{"compound": "BeZnCdTe₃", "space_group": "Cc, no. 9", "method": "PBEsol", "bulk modulus B [GPa]": 50}
{"compound": "ordered Ga₀.₂Al₀.₈N", "space_group": "R3m, no. 160", "system": "at p = 8 GPa", "method": "HSE06", "theoretical E_gap [eV]": 4.12}
{"compound": "Cd₂Hg₂ZnTe₅", "space_group": "R3m, no. 160", "method": "r2SCAN", "volume [A^3/atom]": 34.0}
{"compound": "Ti₄NbWAl₆", "space_group": "C2/m, no. 12", "method": "PBEsol", "remark": "without LO-TO splitting", "maximum zone-center phonon frequency (no LO-TO splitting) [1/cm]": 346}
{"compound": "NiAs-type BaO", "space_group": "P63/mmc", "system": "-1% biaxial strain in the (10-10) plane", "method": "HSE06", "theoretical minimum direct band gap [eV]": 3.771, "experiment": "unstrained BaO (NaCl type, Fm-3m): smallest direct gap = 3.98 eV (single crystal, 2 K, direct gap at X point)"}
{"compound": "Fe2Ni2Al", "space_group": "R-3m", "method": "r2SCAN", "remark": "without LO-TO splitting", "maximum zone-center phonon frequency (no LO-TO splitting) [1/cm]": 346}
{"compound": "β-CsSiH₃", "method": "PBEsol", "CBM effective mass [m_0]": 0.87}
{"compound": "Cd2Pb2SeTe3", "space_group": "P3m1", "method": "PBEsol", "volume [A^3/atom]": 37.8}